At the HSE06 level, aragonite CaCO3 in Pnma shows a computed direct band gap of 6.26 eV, a ρ<sub>calc</sub> of 2.91 g/cm3 and a signed distance to the hull of all other phases (positive above) of 21 meV atom⁻¹. In the lab, it shows a density of 2.94 g/cm³ (orthorhombic, single crystal).